According to LAK on r2SCAN geometries, an In atom (bonded to 6 O; to 7 O without the defect; 2.05 Å from the defect) at an O vacancy (charge +2; the missing O was bonded to 3 In and 1 Ga; nearest metals In at 2.0 Å, In at 2.1 Å, Ga at 2.3 Å, In at 2.5 Å and Ga at 3.3 Å) in a-InGaO (In:Ga = 1:1) (remark: such values missed their lab check, which had only other elements; a learned potential made the glass) has a ¹¹⁵In quadrupole coupling C_Q (eQV_zz/h) of 144 MHz.
According to PBEsol ΔSCF on r2SCAN+rVV10 geometries, an O atom (bonded to C and Si; one of 2 alike) of intact adsorbed Si(OMe)4 on clean Cu(111) (at a coverage of 1.14/nm²) (remark: its lab check passed, but had no case like this; the hole is probably overscreened in this small cell) has an O 1s core-level binding energy (CLBE, Fermi-level reference, aligned to one measured peak) of 533.11 eV.
According to HSE06-D3(BJ)//r2SCAN+rVV10, the reaction O-H* + AlEt3 → O-AlEt2* + C2H6 (first ligand exchange) on hydroxylated HfO2(001) of the monoclinic phase, with 7.6 bridging OH groups per nm² (lateral cell size 1.06 nm²) has a vacuum-referenced LUMO level of the slab after the step and desorption of any gaseous product of -1.91 eV.
At the LC-ωPBE-D3(BJ)/SMD//B3LYP-D4 level, Si-Si scission by OH⁻(aq) (Si model cluster: SiH(SiH3)F-SiH3) (explicit solvation by 3 further H2O, 1 mol dm⁻³ etchant, by an associative mechanism) (remark: this method missed its lab check) shows a first transition-state Gibbs energy referenced to infinitely separated reactants (silicon–oxygen bond formation and 2 hydrogen transfers, 25 °C) of 32.8 kJ/mol.
According to r2SCAN+rVV10, the band of the twist of NH2 bonded to Hf and Si (mixed with the rock of NH2 bonded to Hf and Si; the lower in wavenumber of 2 such; 2 modes per cell) at the reacting site after the step N-HfCl3* + N2H4 → N-HfCl2(NHNH2)* + HCl (earlier: HfCl4 binds at N-H and loses Cl as HCl) on (0001)-oriented β-Si3N4 with 6.0 NH2 and 6.0 NH surface species per nm² (A_cell = 1.5 nm²) (remark: such values missed their lab check in r2SCAN+rVV10; the product may have lower forms) has a mean harmonic wavenumber weighted by IR intensity of 885 1/cm and a harmonic wavenumber with deuterium substituted for hydrogen of 716 1/cm.
According to DD-PBE0, interstitial molecular O2 in low-density amorphous InGaZnO4 (ρ = 4.75 g/cm³) (averaged over sites neighbouring voids) (remark: a learned potential made the glass; not checked against measurements, and a related check on crystals missed) has a trap depth Ec − Et (0/−2) of 0.83 eV, a trap depth Ec − Et (0/−1) of 1.11 eV and a trap depth Ec − Et (−1/−2) of 0.54 eV.
According to LDA on r2SCAN+rVV10 geometries, a free-standing (100) film of 8 cation layers cut from tetragonal (P42/nmc) Hf0.5Zr0.5O2 (indexed on a 3.6 × 3.6 × 5.2 Å cell, Hf and Zr in alternate planes, with 1 H2O taken up on each face per 37 Å² cell) (remark: the same calculation in r2SCAN+rVV10 missed its lab check; the bare film is only metastable; it may have no barrier to the lower form; only metastable) has a binding energy per adsorbed H2O relative to the pristine film (negative for favorable binding) of -2.574 eV.
At the hybrid DFT (HSE06) level, an O atom (bonded to 3 Al at 1.78 to 1.88 Å; 2.6 Å from the defect's centre; 5.4 Å into the amorphous Al2O3 from the interface) at an O vacancy (charge -2; 5.2 Å into the amorphous Al2O3 from the interface) in a stack of amorphous Al2O3/amorphous SiO2 heterostructure (remark: one small model of the interface) shows an IAO partial charge on O in the ground state of -0.90 e.
According to DFT (r2SCAN), an O atom (bonded to 2 Ga and 1 Zn; 3.18 Å from the defect) at an O vacancy (charge 0; the missing O was bonded to 1 Ga and 2 Zn; nearest metals Ga at 1.4 Å, Zn at 1.5 Å, Zn at 1.8 Å, Ga at 3.3 Å and Ga at 3.4 Å) in a-GaZnO (Ga:Zn = 1:1) (remark: not checked against measurements; a learned potential made the glass; with the core hole its sign may differ) has an initial-state O 1s core-level binding energy shift relative to the O average in the defect-free film of 0.21 eV and an O 1s binding energy shift without final-state effects, relative to the same atom in the absence of the defect of 0.10 eV.
According to HSE06 on r2SCAN geometries, an O atom (bonded to 2 In and 2 Zn; 3.42 Å from the defect) at an O vacancy with one H 2.5 Å away (charge -1; as H on metal; the missing O was bonded to 1 In and 3 Zn; the metals nearest to the vacant site are In at 1.6 Å, Zn at 1.8 Å, Zn at 1.8 Å, Zn at 2.1 Å and In at 3.4 Å) in a-InZnO (In:Zn = 1:2) (remark: such values missed their lab check; a learned potential made the glass; it may ionize in a larger cell; metals trap two of the electrons, and in HSE06 such forms are almost never as stable as charge +1) has an electric quadrupole coupling constant C_Q of the O-17 nucleus of 1.98 MHz.
At the ωB97M-V/C-PCM//B3LYP-D4 level, the aqueous cleavage of the Si-As bond of SiH2(OH)-AsH2 (a cluster model of arsenic-doped silicon) by water (helped by H3PO4) (3 further explicit waters, etchant at 1 mol/L, direct path with no adduct) (remark: this method missed its lab check; the change with temperature is unreliable) shows a log₁₀(k_TST/s⁻¹) per bond (80 °C, [etchant] = 1 M) of -3.1 and a log₁₀(k_TST/s⁻¹) per bond (160 °C, [etchant] = 1 M) of -1.9.
According to rev-vdW-DF2, the band of the C-C stretch of CH bonded to two C and Hf (the higher in wavenumber of 2 such; 2 modes per cell) at the reacting site after the step O-Hf(C5H5)(NMe2)(OH)* + H2O → O-Hf(C5H5)(OH)2* + HNMe2 (earlier: HfCp(NMe2)3 binds at O-H and loses NMe2 as HNMe2, then H2O replaces the grafted group's NMe2 with OH, releasing HNMe2) on α-cristobalite SiO2(101) with 4.9 single silanols per nm² (1.6 nm² cell) (remark: the product may have lower forms) has a mean bond distance of the stretching bonds of 1.422 Å.
At the collision-limit rate theory on PBE0-D3(BJ)//ωB97X-D3(BJ) level, the protolysis reaction HfF4(g) + HN(CH3)2(g) → Hf(N(CH3)2)F3(g) + HF(g) (remark: the same calculation in ωB97M-V missed its lab check on rates; no saddle was found, and the real rate may be far lower; the pair may be trapped as a complex; a second search found a slower path, over a saddle) shows a log10 rate constant (upper bound, cm3 molecule-1 s-1, 100 °C, high-P limit) of -23.2, a log10 rate constant (upper bound, cm3 molecule-1 s-1, 200 °C, high-P limit) of -20.3, a log10 rate constant (upper bound, cm3 molecule-1 s-1, 300 °C, high-P limit) of -18.4 and a log10 rate constant (upper bound, cm3 molecule-1 s-1, 400 °C, high-P limit) of -17.0.
According to r2SCAN with half a core hole, an O atom (neighbours Ga at 1.81 Å (which has 4 O), Zn at 1.86 Å (4 O), Zn at 1.93 Å (4 O)) in a-InGaZnO (In:Ga:Zn = 1:1:4) (quenched structure 6, no defects, broadening of 1 eV, energy axis shifted so the ZnO peak matches experiment) (remark: not checked against measurements; a learned potential made the glass) has an O K-edge XANES peak height (absolute cross section, peak 1 of 3) of 1.12 Mb, a peak absorption cross section at the oxygen K edge (2nd peak out of 3) of 0.62 Mb and a photoabsorption cross-section σ at the 3rd of 3 O K-edge peaks of 0.64 Mb.
According to DFT (PBEsol), substitutional Ta (Nb site) at the mixed-character 1/2⟨111⟩ dislocation with 71° between line and Burgers vector in cubic Nb (Im-3m, #229) (Burgers vector b = 1/2⟨111⟩, ξ = ⟨111⟩, glide on (110), linear defect density of 1 per 8.5 Å) has a shortest interatomic distance to Ta at the core of 2.75 Å, a q_Löwdin(Ta) at the dislocation core of 0.09 e, a distance r from the core center, most stable site of 5.5 Å and a percentage excess in Voronoi volume at its preferred site in the pristine core of -1.7 %.
At the DFT (PBEsol) level, cluster of 3 Sn atoms on Rh(111) (most stable structure located, not reacted with the substrate) (remark: the same calculation in r2SCAN+rVV10 missed its lab check; the program warned about an electronic state) shows a cohesive energy per atom of the adsorbed cluster, including its bonding to the surface, vs. free atoms (positive = bound) of 5.09 eV.
At the level of a mean-field microkinetic model on optB88-vdW//rev-vdW-DF2 (worse than guessing on published processes), thermal ALD of Ti5Si3 on Si/Ti-terminated Ti5Si3(0001) from TiCpCl3, then Si2Cl6, then H2 (doses: 10 Pa for 2 s then 100 Pa for 10 s then 100 Pa for 10 s, with 5 s purges) (remark: this model missed its lab check; the model has no sink for the precursor's carbon, so any that stays limits growth; some by-products' volatility is assumed; no growth of Ti5Si3, with solid TiCl3 favoured; that may be false, as this functional puts deposition too far uphill) shows a net Si GPC at 100 °C of 0.00 atoms/nm² and a net Ti GPC at 100 °C of 0.00 atoms/nm².
At the r2SCAN+rVV10 level, a free-standing α-PbO2-type (Pbcn) GeO2(110) slab with 8 cation layers (Miller indices referred to a 4.3 × 5.3 × 4.8 Å cell, clean surface) (remark: not checked against measurements) shows a surface excess stress parallel to the cell edge of length 4.77 Å (positive values indicate tension) of -3.00 N/m, a surface stress perpendicular to the 4.77 Å cell edge (tensile positive) of -2.55 N/m and an absolute in-plane shear surface stress parallel to the 4.77 Å cell edge of 0.00 N/m.
According to HISS, N incorporated on the O sublattice in α-Al2O3 (R-3c, #167) (overall spin moment 1 μB when the defect charge is 0, 0 μB when it is -1) (remark: such values missed their lab check) has a reorganization energy in charge state 0, from the optimized geometry of charge state -1 of 1.60 eV, a Huang–Rhys factor on the q = 0 potential energy surface, starting from the q = -1 structure of 22, an energy of the effective phonon mode at charge 0, 1D configuration coordinate for the 0/-1 transition of 66 meV, a reorganization energy in charge state -1, from the optimized geometry of charge state 0 of 1.62 eV, a Huang–Rhys factor on the q = -1 potential energy surface, starting from the q = 0 structure of 21 and an energy of the effective phonon mode at charge -1, 1D configuration coordinate for the 0/-1 transition of 69 meV.
At the TASK on r2SCAN geometries level, GaAs (F-43m) with Y on 3.12% of the Ga sites (6.9×10²⁰ cm⁻³) (periodic array of neutral dopants, at the undoped r2SCAN lattice, no spin-orbit coupling) (remark: the same calculation in HSE06 missed its lab check) shows a theoretical bandgap shift upon doping, measured between the host-like band edges of 0.067 eV.
At the DFT (PBEsol) level, a random distribution of interstitial carbon in cubic CoSi2 (Fm-3m, #225) (2.9 per 100 lattice sites, begun near sites of Co, with those atoms pushed between the sites instead) shows a ρ_calc of 5.11 g/cm^3 and a ΔV/V0 vs. the defect-free crystal with equal site count (uncertainty ≥ 0.5 percentage points) of 0.5 %.
According to optB88-vdW//rev-vdW-DF2, AlF3 adsorbed on Al-terminated D023-ZrAl3(110) (remark: the same calculation in rev-vdW-DF2 missed its lab check on binding energies) has a G_ads (harmonic), 10 Pa, 200 °C of -1.04 eV, a G_ads (harmonic), 10 Pa, 300 °C of -0.79 eV and a G_ads (harmonic), 10 Pa, 400 °C of -0.54 eV.
At the PBEsol ΔSCF on r2SCAN+rVV10 geometries level, a C atom (bonded to 2 H, N and C; one of 4 alike) of intact adsorbed Zr(NEtMe)4 on hydroxylated (-111) face of monoclinic-phase ZrO2 bearing 4.5 bridging OH groups per square nanometer (at a coverage of 0.75/nm²) (remark: not checked against measurements; a bond of the surface opens) shows a C 1s BE shift vs. the C bonded to C, N and 2 H in tetrakis(ethylmethylamino)zirconium vapour of -0.92 eV.
According to DD-RSH-CAM, Ba on As's site in monoclinic As2Se3 (P21/c) (on the 4e site with 3 Se neighbours at a mean 2.42 Å) has a shortest Ba–Se bond length, q = +1 of 3.17 Å, a barium displacement from the lattice site in the +1 charge state of 1.05 Å, a shortest Ba–Se bond length, q = -1 of 3.10 Å and a barium displacement from the lattice site in the -1 charge state of 0.83 Å.
According to RPBE on r2SCAN geometries, Ga diffusion via vacancies in cubic AlSc (Pm-3m, #221) (Al sublattice, paired with V_Al, rich limits at the elemental references or the onset of spontaneous vacancy formation, other compounds not considered) (remark: the same calculation in r2SCAN missed its lab check; the whole cell distorts, so it may depend on the cell's size; an upper bound; diffusion in real samples may be far faster) has an activation energy of diffusion with equilibrium vacancies, Sc-rich of 2.72 eV and an activation energy of diffusion with equilibrium vacancies, Al-rich of 3.58 eV.
At the DFT (r2SCAN) level, a Ga atom (bonded to 4 O; 3.93 Å from the defect) at an O vacancy with one H 3.3 Å away (charge -1; as H on metal; the missing O was bonded to 2 Ga and 1 Zn; the metals nearest to the vacant site are In at 1.5 Å, Ga at 1.8 Å, Zn at 2.1 Å, In at 3.2 Å and Ga at 3.3 Å) in a-InGaZnO (In:Ga:Zn = 1:2:1) (remark: not checked against measurements; a learned potential made the glass; metals trap two of the electrons, and in HSE06 such forms are almost never as stable as charge +1; without the cell's charged background, about 0.2 eV higher per unit of positive charge; with the core hole its sign may differ) shows an initial-state Ga 1s core-level binding energy shift relative to the Ga average in the defect-free film of 0.23 eV and a Ga 1s binding energy shift without final-state effects, relative to the same atom in the absence of the defect of 0.04 eV.
At the DFT (r2SCAN) level, an In atom (bonded to 4 O and 1 H; to 5 O without the defect; 1.83 Å from the defect) at an O vacancy holding one H (charge +1; as H on metal; the missing O was bonded to 1 In and 3 Zn; nearest metals In at 1.8 Å, Zn at 2.1 Å, Zn at 2.2 Å, Zn at 2.2 Å and In at 3.3 Å) in a-InZnO (In:Zn = 1:3) (remark: not checked against measurements; a learned potential made the glass; without the cell's charged background, about 0.2 eV higher per unit of positive charge; with the core hole its sign may differ) shows an initial-state In 1s core-level binding energy shift relative to the In average in the defect-free film of 0.06 eV and an In 1s binding energy shift without final-state effects, relative to the same atom in the absence of the defect of 0.60 eV.
At the DFT (PBEsol) level, anatase-type TiO2 with Ti-site co-doping by 2 Sc and 1 W per 16 formula units (most stable of the configurations tested, unstressed) (remark: the same calculation in r2SCAN+rVV10 missed its lab check; the rutile cell can't hold a distortion that may lower it; these methods wrongly put other TiO2 phases below rutile) shows an E − E_rutile of -51.0 meV per formula unit.
At the HSE06 ΔSCF level, an O atom (bonded to 1 Al at 1.77 Å, 1 Ga at 1.94 Å and 1 In at 2.19 Å; 2.3 Å from the defect's centre; 0.2 Å into the amorphous InGaZnO4 from the interface) at an O vacancy (charge 0; 0.2 Å into the amorphous InGaZnO4 from the interface) in a stack of amorphous Al2O3/amorphous InGaZnO4 heterostructure (remark: atoms' shifts narrowly missed their lab check; one small model of the interface) shows an O 1s binding energy shift with respect to the same atom without the defect of -0.14 eV.
According to binary-encounter-Bethe (BEB) theory on G0W0 levels//ωB97X-D3(BJ), gaseous RuH2 (name: ruthenium dihydride) (remark: not checked against measurements) has a maximum of the total ionization cross section σ_ion(E) for electron collisions of 8.46 Å² and an electron energy at the ionization cross section maximum of 66 eV.
According to rev-vdW-DF2, Mo((CH3)3CN)2(N(CH3)2)2 adsorbed on Si-terminated tetragonal MoSi2(112) precovered with 4.8 Cl per nm² (lateral cell area: 1.65 nm²) (remark: this method missed its lab check on clean surfaces; the surface itself rearranges; the layer rearranges into a higher form than its reference, and a lower one may exist) has a binding energy to the surface (negative if bound) of -1.63 eV.
At the r2SCAN ΔSCF on r2SCAN+rVV10 geometries level, a surface Zn atom (bonded to 4 O, and to F of the adsorbate; 1.1 Å below the adsorbate-free surface's top heavy atom) beside reacted ClF3 (split into ClF2 (on O and Zn) and F (on Zn)) on (0001) face of wurtzite-structure ZnO after hydroxylation, carrying 5.6 OH bridges per nm² (at a coverage of 0.92/nm²) (remark: its lab check passed, but had no case like this; the slab has an unscreened polarization field; the slab's own field lowers the top's lines by roughly 0.2 eV against the substrate's; other products may be lower) shows a Zn 2p3/2 core-level shift with respect to the substrate line of 0.22 eV and an initial-state contribution to the substrate-referenced zinc 2p3/2 binding-energy shift of -0.16 eV.